Computed values

tetragonal CuHf2As3 (space group P-4m2, No. 115); DFT-LDA; DOS within ~0.2 eV of E_F: 0.392 states/eV per atom
trigonal GeSi2 (space group P3m1, No. 156), uniaxial strain ε = +1.2% along [0001]; PET-OMat-S (machine-learned potential); cell volume per atom: 22 Å3/atom
CaReBr5Cl (space group P1), on the lattice of CaMnBr5Cl; rVV10; lowest zone-centre optic mode frequency (negative when imaginary): 26.91 cm^-1
tetragonal Ta3Pd2 (space group I4/mmm, No. 139), biaxially strained by -1% in the (001) plane; HSE06 hybrid DFT; calculated energy band gap: 0.0 eV